HoPt (Cmcm, no. 63), (010) facet by r2SCAN => work function 3.1 eV
CaYPt (Pnma, no. 62), (010) facet by r2SCAN => work function 2.8 eV
Ba5O4 (I4/m, no. 87), (130) facet by r2SCAN => work function 2.3 eV
InZr3N2 (P63/mmc, no. 194), (10-10) facet by r2SCAN => work function 3.4 eV